Within DFT (r2SCAN), a Zn atom (bonded to 4 O and 1 H; to 4 O without the defect; 1.99 Å from the defect) at interstitial H (charge -1; as H on metal; nearest metals In at 1.8 Å, Zn at 2.0 Å, Zn at 2.5 Å, Ga at 3.2 Å and Zn at 3.2 Å) in amorphous InGaZnO4 cooled from the melt at 270 K/ps (remark: not checked against measurements; a learned potential made the glass; usually not the lowest form at this charge; includes a lasting rearrangement of the glass; without the cell's charged background, about 0.2 eV higher per unit of positive charge; with the core hole its sign may differ) is found to have an initial-state contribution to the Zn 1s binding energy shift from the average over Zn atoms in the defect-free film of -0.06 eV and an initial-state zinc 1s core-electron binding energy minus that of the same atom without the defect of -0.04 eV.